Calculated properties

compound, system, theory, remark, binding energy Eb of the zinc 2p3/2 level with respect to the vacuum level of the surface without adsorbates (calibrated to one measured line) [eV]
hydroxylated wurtzite ZnO(0001) with a bridging OH density of 5.6 × 10¹⁴ cm⁻², "surface Zn atom (bonded to 3 O, and to I of the adsorbate; 1.4 Å below the adsorbate-free surface's top heavy atom) beside the adsorbed product of the step O-H* + SnI4 → O-SnI3* + HI, coverage 0.92 per nm²", PBEsol ΔSCF on r2SCAN+rVV10 geometries, "its lab check passed, but had no case like this; the slab has an unscreened polarization field; the slab's own field lowers the top's lines by roughly 0.2 eV against the substrate's; its calibration, in a metal, may not carry over; the product may have lower forms", 1024.31